Simulation summary

SnGeSi₂O₈ in Immm, at 9 GPa | mBJ | CBM effective mass: 0.38 mₑ
LaSi2NbO8 in I-4m2 | DFT (PBE) (remark: doubtful) | CBM effective mass: 6.12 mₑ
W₂MoO₉ in Cmmm | TPSS (remark: doubtful: the gap is so narrow that the bands may be inverted) | CBM effective mass: 0.22 mₑ
Cd₂HgF₆ in Immm | DFT-LDA | CBM effective mass: 0.34 mₑ